Simulation summary

[HSE06 hybrid DFT] IrPt (P4/nmm), (100) surface, 5.5 Å film: workfunction = 5.7 eV
[r2SCAN meta-GGA] orthorhombic In6AsSb5 (Amm2, orthorhombic): electronic DOS in a window of about ±0.4 eV centered on the Fermi energy = 0.313 states/eV per atom
[r2SCAN meta-GGA] tetragonal Rh2Pd (I4/mmm, tetragonal), (100) slab, d_slab = 5.4 Å: workfunction = 4.8 eV
[r2SCAN meta-GGA] monoclinic Sr3NiAu (C2/m, monoclinic), (110) slab, d_slab = 12.0 Å: workfunction = 2.6 eV
[r2SCAN meta-GGA] trigonal Mg3Nb6O11 (P-3m1, trigonal), substitutional Ga on the Mg site (4-fold site), sublattice concentration 1/6: lattice parameter along the a axis = 6.035 angstrom, lattice parameter c = 7.462 angstrom, average distance from the dopant site to its 4 nearest neighbors = 1.885 angstrom, relative change in mean atomic volume = -0.519 %
[r2SCAN+SOC] hexagonal Ti5NiSb3 (P63/mcm, hexagonal), substitutional Mg on the Ti site (8-fold site), sublattice concentration 1/20 (remark: doubtful: it includes the strain energy of another functional's geometry): substitution energy = 1.3 eV
[r2SCAN+rVV10] tetragonal Y2MnPt3Si4 (P-4m2, tetragonal), substitutional Ni on the Mn site, sublattice concentration 1/4: electronic DOS in a window of about ±0.4 eV centered on the Fermi energy = 0.379 states/eV per atom, DOS spin polarization near E_F = 4.22 %, total magnetic moment per cell = 10.68 μ_B, maximum site-projected spin moment = 3.494 μ_B
[r2SCAN+rVV10] Ni2GeO4 (Fd-3m), Pd substituting for Ni, 1 in 8 (remark: doubtful): total magnetic moment per cell = 16 μ_B